Si(001)-(2×1):H surface, apart from the reacting sites, reaction SiH2Cl2(g) → SiH2Cl* + Cl* (dissociative adsorption; SiH2Cl goes to the Si atom and Cl to the Ge atom) at neighbouring atoms of two dimers in one row (bare Si and bare Ge), 2.36 nm² supercell by r2SCAN+rVV10 (remark: not checked against measurements) → reactant adsorption energy (negative if bound) -0.37 eV, energy change on going from the separated reactants to the product -1.92 eV, ΔE_rxn from the separated reactants to the product, at the most favourable site found -2.36 eV
bare Si(100), with buckled dimers (p(2×2)) versus methylated amorphous SiO2 (a model of SiOCH), with 2.8 Si-CH3 and 1.4 OH per nm², initial uptake of (tert-butyl)phosphine with no inhibitor, precursor at 10 Pa by transition-state theory on optB88-vdW//r2SCAN+rVV10 (no better than guessing on published processes) (remark: r2SCAN+rVV10 missed its lab check on sticking probabilities; first steps on ideal surfaces, not a film's selectivity; one patch of a glass that a learned potential made; the limits are for a further step that takes 1 s or no time; the slab may have a lower form; this approach missed its lab check on selectivity; uptake on SiOCH may be too low; uptake on bare Si may be too low) → lower limit of the log10 uptake rate ratio (bare Si/SiOCH) at 400 °C 18.3, lower limit of the log10 uptake rate ratio (bare Si/SiOCH) at 500 °C 15.1, lower limit of the log10 uptake rate ratio (bare Si/SiOCH) at 600 °C 13.5, high end of the range of log10(rate of uptake on adsorbate-free Si / rate on SiOCH) at 400 °C 20.4, high end of the range of log10(rate of uptake on adsorbate-free Si / rate on SiOCH) at 500 °C 18.4, high end of the range of log10(rate of uptake on adsorbate-free Si / rate on SiOCH) at 600 °C 16.9
bare W(110), reaction [C2H3O2]* + Mo(cht)(CO)3 → [C2H3O2]Mo(cht)(CO)2* + CO (Mo(cht)(CO)3 = tricarbonyl(cycloheptatriene)molybdenum) at a full inhibitor layer of acetic acid (bound by AcOH → C2H3O2* + ½ H2; 7.4 per nm²), 1.48 nm² cell by r2SCAN+rVV10 (remark: an unconfirmed saddle) → r‡(Mo–O) for the reacting atoms 2.41 angstrom, r‡(Mo–C) for the reacting atoms 2.72 angstrom
atomic Mg incorporated interstitially in silicon-rich a-SiN:H ([H] = 13 at.%), in the 0 charge state, mean over the most stable site of each cell by DFT-r2SCAN (remark: the glass is a bond-switching model) → net spin moment 0 μB
GaAs:Ge (F-43m, [Ge] = 1.4×10²¹ cm⁻³, 6.25% of the As sublattice), periodic neutral impurities, r2SCAN lattice of the undoped host, spin-orbit coupling neglected by HSE06 on r2SCAN geometries (remark: this method missed its lab check) → shift of the absorption onset to higher energy on adding as many holes to the rigid bands of the undoped host 0.652 eV, optical effective mass of the undoped host at the same hole concentration in the rigid-band approximation 0.428 mₑ, bare plasma frequency ω_p of the pristine host under rigid-band p-type doping to the same carrier density 2.10 eV
oxidative addition of HCl to Ir(acac)(CO)2 to form IrH(acac)Cl(CO)2 in the gas phase, acac: acetylacetonate by transition-state theory with Eckart tunneling on r2SCAN-D4//ωB97X-D3(BJ) (remark: the same calculation in ωB97M-V missed its lab check on rates; may be far slower at low pressure) → log10 of the bimolecular rate constant in cm³/(molecule·s) at 100 °C (high-pressure limit) -21.0, log10 of the bimolecular rate constant in cm³/(molecule·s) at 200 °C (high-pressure limit) -19.3, log10 of the bimolecular rate constant in cm³/(molecule·s) at 300 °C (high-pressure limit) -18.2, log10 of the bimolecular rate constant in cm³/(molecule·s) at 400 °C (high-pressure limit) -17.4
cubic Mo (No. 229), off-center O_Mo by DFT-PBEsol (remark: not checked against measurements) → relative formation energy of O (most stable site = 0) 0.29 eV
amorphous Si3N4 with F and NH surface densities of 4.3 and 4.3 nm⁻², respectively, reaction Ru(tmm)(CO)3 → Ru(tmm)(CO)2* + CO (Ru(tmm)(CO)3 = tricarbonyl(trimethylenemethane)ruthenium), surface cell area 1.16 nm² by rev-vdW-DF2//r2SCAN+rVV10 (remark: r2SCAN+rVV10 missed its lab check on barriers; its edge-sharing tetrahedra may be unusually reactive; one patch of a glass that a learned potential made; the slab has a lower form) → activation barrier from the adsorbed state 1.90 eV, E_TS relative to the separated reactants 1.31 eV
α-cristobalite SiO2(101) surface with 4.9 single silanols/nm², etch step (*O)3SiF + CH3F(g) → (*O)2SiF2 + *OCH3 (CH3F breaking the Si-O back bond), cell area 1.63 nm² by transition-state theory on RPBE//r2SCAN+rVV10 (remark: r2SCAN+rVV10 missed its lab check on barriers) → log10(r/s⁻¹) for barrier crossing per vacant site from the gas at 1 Torr and 25 °C -48.7, log10(r/s⁻¹) for barrier crossing per vacant site from the gas at 1 Torr and 250 °C -26.9, log10(r/s⁻¹) for barrier crossing per vacant site from the gas at 1 Torr and 600 °C -15.1
gas-phase dissociative attachment (e + SiH2(OH) → OH + SiH2⁻) by PBE0-D3(BJ)//ωB97X-D3(BJ) (remark: not checked against measurements) → E_th (thermochemical, 0 K) 3.07 eV
Ge(100)-(2×1):H,OH with one of each on every dimer and all OH along the same edge of the row, Cl atom (in ClMoO2; bonded to Mo) of the adsorbed product of the step O-H* + MoO2Cl2 → O-MoO2Cl* + HCl, surface concentration Γ = 0.78 nm⁻² by r2SCAN ΔSCF on r2SCAN+rVV10 geometries (remark: its lab check passed, but had no case like this; the product may have lower forms; less sure, as electrons probably drifted into a level that the hole pulls down) → binding energy E_b of the chlorine 2p3/2 level with respect to the vacuum level of the surface without adsorbates (calibrated to one measured line) 203.78 eV
t-Hf0.5Zr0.5O2:Sc (P42/nmc) with 6.25% Sc on the cation sublattice and 1.56% charge-compensating V_O on the O sublattice, epitaxially strained to the (001) plane of the polar phase at -3% biaxial strain, in its own lowest-energy orientation, single Hf15Zr15Sc2O63 SQS by DFT (LDA) (remark: not checked against measurements) → tr(ε_∞)/3 5.38